Computed values

tetragonal Y3Ni4B4C3 in I4/mmm, tetragonal
functional: DFT-r2SCAN
electron phonon coupling lambda: 0.32
three lowest branches share of lambda: 14 %
superconducting temperature: 0.00 K
superconducting temperature anisotropic: 0.57 K
Sommerfeld coefficient with phonon enhancement: 14 mJ/(K² mol of formula units)
states of both spins at Fermi level: 0.32 per eV per atom

hexagonal Ni2HfSb in P63/mmc, hexagonal
functional: DFT-r2SCAN
electron phonon coupling lambda: 0.48
three lowest branches share of lambda: 31 %
superconducting temperature: 0.84 K
superconducting temperature anisotropic: 1.1 K
superconducting temperature by McMillan's formula: 0.94 K
superconducting temperature by Allen and Dynes formula: 0.96 K

SrPdZn in Pnma
functional: DFT-r2SCAN
electron phonon coupling lambda: 0.26
three lowest branches share of lambda: 19 %
superconducting temperature: 0.00 K
superconducting temperature anisotropic: 0.00 K
Sommerfeld coefficient with phonon enhancement: 3.3 mJ/(K² mol of formula units)
states of both spins at Fermi level: 0.37 per eV per atom

La2IrAu3Ge4 in P4mm
functional: PBEsol with spin–orbit coupling
electron phonon coupling lambda: 0.44
three lowest branches share of lambda: 24 %
superconducting temperature: 0.36 K
superconducting temperature anisotropic: 0.36 K
superconducting temperature by McMillan's formula: 0.43 K
superconducting temperature by Allen and Dynes formula: 0.44 K